{"compound": "MgHg4Se2Te3", "space_group": "R3m, rhombohedral", "system": "on the lattice of CdHg4Se2Te3", "method": "GAM", "computed band gap [eV]": 0.0}
{"compound": "Lu2RuNi3", "space_group": "R-3m, rhombohedral", "system": "-2.4% biaxial strain in the (10-10) plane", "method": "HSE", "computed band gap [eV]": 0.0}
{"compound": "MoAl4", "space_group": "R-3m", "method": "MS1", "density of states within about 0.2 eV of the Fermi level [states/eV per atom]": 0.424}
{"compound": "FeHfF6", "space_group": "R-3m, rhombohedral", "method": "r2SCAN+rVV10", "magnetic moment [μB per atom]": 0.5}
{"compound": "Hf2SnS4Se2", "space_group": "P-3m1", "method": "rVV10", "remark": "without LO-TO splitting", "highest zone-center phonon [cm⁻¹]": 308}
{"compound": "K4HClBr2", "space_group": "P2/m, monoclinic", "system": "+2.25% biaxial strain in the (001) plane", "method": "r²SCAN", "static dielectric constant": 7}
{"compound": "AuSn2", "space_group": "R-3m, rhombohedral", "method": "WC", "computed band gap [eV]": 0.0, "experimental value": "AuSn2 (Pbca): band gap 0 eV (a metal, no gap)"}
{"compound": "Zn3Pt6CoNi2", "space_group": "C2/m", "method": "AM05", "density of states within about 0.4 eV of the Fermi level [states/eV per atom]": 0.866, "spin polarisation near the Fermi level [%]": -32.30, "largest spin moment on one atom [μB]": 1.797}